Relaxed structures from a DFT study of these cases:
- bulk wurtzite Ga0.67Sc0.33N; ordered alloy with zigzag chains of the rarer cation, stress-free
- bulk bcc Mo; stress-free
- a shorted capacitor of wurtzite Ga0.67Sc0.33N (0001) between Mo(110) electrodes; 8 cation planes thick, ordered alloy with zigzag chains of the rarer cation, bcc Mo strained to fit the film, single domain

They can include metastable forms, forms that only their symmetry keeps from distorting, and reference structures, such as a clean host or a free molecule. Many lattices were held, and may come from another functional. Learned potentials proposed many of the starting structures, and made any amorphous part.

A periodic stack of film and electrode (48 Ga, 60 Mo, 72 N and 24 Sc atoms), relaxed in r2SCAN+rVV10 with its third lattice vector free:
204
Lattice="5.7246 0 0 -2.8623 14.8743 0 -0.1397 1.9238 32.0229" pbc="T T T"
Sc 2.66 4.901 0.038
Ga -0.032 6.612 0.086
Ga 2.853 8.137 0.087
Ga 2.714 11.529 0.086
N 0.075 13.103 1.697
N 2.926 1.721 1.772
N 0.056 3.17 1.884
N 0.068 6.663 2.027
N 2.923 8.038 2.026
N 2.951 11.696 1.958
N 2.832 14.881 2.008
N -0.154 9.89 2.133
N 2.733 4.888 2.173
Sc 1.944 9.859 2.393
Ga 4.752 1.654 2.52
Sc 4.786 4.926 2.547
Ga -0.945 11.622 2.545
Ga 1.894 13.209 2.495
Sc -0.869 14.831 2.511
Ga 1.88 3.19 2.559
Ga -0.983 8.177 2.639
Ga 1.876 6.578 2.679
N 1.802 13.118 4.442
N 4.656 1.724 4.459
N 1.794 3.118 4.49
N -1.034 11.698 4.479
N 1.821 6.671 4.601
N -1.035 8.125 4.571
N 1.994 9.895 4.58
N -0.877 14.846 4.604
N -0.886 4.915 4.664
Sc -0.056 9.912 5.028
Sc 2.777 4.893 5.085
Ga 2.844 11.588 5.098
Sc 2.792 14.851 5.062
Ga 2.845 1.643 5.163
Ga -0.026 3.22 5.158
Ga -0.02 6.606 5.204
Ga 2.845 8.222 5.169
Ga -0.003 13.177 5.159
N 2.919 1.718 7.1
N 0.052 3.152 7.098
N 0.044 6.679 7.138
N 2.906 8.144 7.116
N 2.914 11.667 7.056
N 0.059 13.105 7.093
N 2.745 4.917 7.2
N -0.108 9.903 7.167
N 2.752 14.846 7.166
Ga 1.886 3.241 7.747
Sc 4.791 4.918 7.667
Ga 1.891 6.607 7.744
Ga -0.974 8.225 7.728
Sc 1.935 9.908 7.651
Ga -0.978 11.577 7.714
Ga 1.892 13.175 7.739
Sc -0.938 14.843 7.681
Ga 4.755 1.634 7.75
N 4.693 1.695 9.699
N 1.829 3.179 9.694
N 1.836 6.668 9.696
N -1.027 8.148 9.679
N -1.035 11.652 9.668
N 1.83 13.118 9.693
N 4.832 4.923 9.776
N 1.979 9.9 9.765
N -0.903 14.843 9.783
Ga 2.841 1.636 10.317
Ga -0.02 3.249 10.312
Sc 2.812 4.926 10.314
Ga -0.016 6.606 10.307
Ga 2.854 8.218 10.3
Sc -0.057 9.9 10.27
Ga 2.852 11.572 10.31
Ga -0.017 13.176 10.331
Sc 2.815 14.842 10.358
N 2.916 8.153 12.24
N 2.899 1.693 12.26
N 0.036 3.188 12.251
N 0.046 6.666 12.256
N 2.916 11.637 12.254
N 0.047 13.122 12.287
N -0.089 9.902 12.386
N 2.799 4.916 12.46
N 2.807 14.851 12.508
Ga 4.73 1.682 12.909
Ga 1.869 3.216 12.891
Ga 1.891 6.638 12.878
Ga -0.975 8.208 12.886
Sc 1.951 9.891 12.896
Ga -0.981 11.577 12.915
Ga 1.891 13.134 12.927
Sc 4.845 4.927 12.956
Sc -0.877 14.853 13.017
N 4.604 1.768 14.835
N 1.742 3.15 14.814
N 1.816 6.727 14.804
N -1.05 8.142 14.818
N -1.073 11.646 14.858
N 1.806 13.056 14.863
N 1.979 9.898 15.01
N 4.852 4.925 15.118
N -0.877 14.865 15.203
Sc 2.726 4.934 15.326
Sc 2.697 14.866 15.381
Ga 0.016 6.682 15.492
Ga 2.861 8.201 15.521
Sc -0.086 9.888 15.456
Ga 0.007 13.078 15.549
Ga 2.839 1.792 15.634
Ga -0.025 3.167 15.622
Ga 2.842 11.573 15.582
N 2.728 4.893 17.384
N 0.093 6.727 17.41
N 2.929 8.095 17.444
N -0.143 9.889 17.523
N 2.887 11.66 17.544
N 0.068 13.031 17.488
N 2.73 14.911 17.454
Sc -0.9 14.854 17.611
Sc 4.811 4.921 17.706
Ga 5.36 1.93 18.117
Ga 2.471 3.054 18.085
Ga 1.919 6.549 18.15
Sc 1.893 9.841 18.085
Ga -0.955 8.208 18.181
Ga -0.995 11.532 18.257
Ga 1.89 13.239 18.254
N -0.529 15.407 19.547
N 4.352 5.701 19.59
Mo 1.813 2.272 20.554
Mo -0.878 9.674 20.619
Mo 2.924 12.14 20.643
Mo 4.888 2.376 20.659
Mo 2.823 4.712 20.66
Mo -0.008 4.768 20.735
Mo 1.084 7.334 20.686
Mo 3.79 7.292 20.672
Mo -2.009 14.59 20.736
Mo 0.929 14.683 20.677
Mo 0.079 12.175 20.751
Mo 1.959 9.69 20.91
Mo 3.775 3.509 22.836
Mo 1.913 5.986 22.837
Mo -0.963 13.437 22.834
Mo -2.866 15.903 22.833
Mo 0.962 3.506 22.886
Mo -0.94 6.017 22.872
Mo -0.029 8.467 22.862
Mo 2.875 8.479 22.928
Mo -1.865 10.969 22.887
Mo 0.935 10.978 22.874
Mo 1.906 13.412 22.887
Mo 0.016 15.924 22.857
Mo 1.896 2.271 25.048
Mo 2.889 4.765 25.037
Mo -1.939 14.7 25.021
Mo 4.754 2.272 25.065
Mo 0.022 4.726 25.065
Mo 0.948 7.21 25.08
Mo 3.84 7.211 25.051
Mo -0.94 9.724 25.089
Mo 1.92 9.698 25.06
Mo -0.007 12.202 25.076
Mo 2.827 12.183 25.075
Mo 0.949 14.679 25.067
Mo 0.034 8.442 27.231
Mo 2.898 8.453 27.225
Mo -1 13.484 27.196
Mo 0.998 3.512 27.288
Mo 3.831 3.497 27.253
Mo -0.909 5.97 27.307
Mo 1.972 5.962 27.272
Mo 0.876 10.932 27.323
Mo 3.755 10.966 27.286
Mo 1.906 13.474 27.305
Mo -2.854 15.897 27.271
Mo -0.042 15.927 27.257
Mo 4.682 2.404 29.312
Mo -0.364 12.621 29.342
Mo 0.088 4.661 29.383
Mo 1.113 7.13 29.423
Mo 2.082 9.413 29.368
Mo -1.037 9.715 29.412
Mo 0.903 14.733 29.398
Mo 4.111 7.19 29.495
N 0.745 10.937 29.459
Mo 1.867 2.184 29.581
Mo 2.871 4.689 29.599
Mo 2.477 12.095 29.582
Mo -2.098 14.785 29.682
N -1.782 12.943 30.793
N 1.319 5.553 30.882
N 4.569 3.817 31.069
N 1.964 15.077 31.26
N 1.626 8.561 31.351
N -1.176 10.021 31.523
N 4.516 6.955 31.652
Ga -0.103 15.457 31.737
Sc -0.126 2.006 31.888
Ga 2.753 3.257 31.854
N 1.752 11.73 31.941
Ga -0.281 5.312 32.018
Sc -0.292 11.791 32.017
